1. Mg(SCN)2 in C2/m: DFT-LDA volume 15.2 Å³/atom
2. Ca₂Cu in I4/mmm: r2SCAN meta-GGA volume 28.4 Å³/atom